Computed values

crystal  case  functional  remark  result
α-cristobalite SiO2(101) with 4.9 single silanols per nm²  band of the Si-O stretch of O bonded to Hf and Si (mixed with the Hf-O stretch of O bonded to Hf and Si; one mode per cell) at the reacting site after the step O-Hf(OMe)3* + H2S → O-Hf(OMe)2(SH)* + MeOH (earlier: Hf(OMe)4 monomer binds at O-H and loses OMe as MeOH), 1.6 nm² cell  GGA-PBEsol  not checked against measurements; the product may have lower forms; rough, from few k-points  infrared intensity (per cell, summed over both in-plane directions) 350 km/mol
Si(100)-(2×1), with one H on each dimer atom  band of the rock of CH3 bonded to O (mixed with the O-C stretch of CH3 bonded to O; 7 modes per cell) at the reacting site after the step Si-H* + Hf(OMe)4 → Si-Hf(OMe)3* + MeOH, 1.2 nm² cell  r²SCAN+rVV10  not checked against measurements; the product may have lower forms  infrared intensity (per cell, field normal to the surface) 8.3 km/mol
amorphous InGaZnO$_4$ surface with 6.9 OH groups per nm²  band of the bend of OH bonded to Ga and Hf (the higher in wavenumber of 2 such; one mode per cell) at the reacting site after the step O-HfCl3* + H2O → O-HfCl2(OH)* + HCl (earlier: HfCl4 binds at O-H and loses Cl as HCl), lateral cell size 1.2 nm²  r²SCAN+rVV10  not checked against measurements; one small patch, and a learned potential made the glass; other bonds also changed, which the equation doesn't show; the product may have lower forms  infrared intensity (per cell, field normal to the surface) 46 km/mol
NH$_2$/NH-terminated β-Si$_3$N$_4$(0001) (6.0 NH$_2$ nm⁻², 6.0 NH nm⁻²)  band of the bend of NH bonded to two Si (mixed with the antisymmetric Si-N stretch of NH bonded to two Si; the lower in wavenumber of 2 such; one mode per cell) at the reacting site after the step Ru(dmbd)(CO)3 → Ru(dmbd)(CO)2* + CO (dmbd = 2,3-dimethylbutadiene), lateral cell size 1.5 nm²  r²SCAN+rVV10  not checked against measurements; the product may have lower forms  infrared intensity (per cell, field normal to the surface) 13 km/mol